[r2SCAN+rVV10] tetragonal PrTbO2Br2 (space group #99): volume per atom = 20.5 A^3/atom
[r2SCAN meta-GGA] YWO4Br (space group P-1): volume per atom = 17.9 A^3/atom
[r2SCAN meta-GGA] tetragonal CuZn8 (space group #139): volume per atom = 13.8 A^3/atom
[r2SCAN meta-GGA] trigonal NbVC (space group #156): volume per atom = 12.5 A^3/atom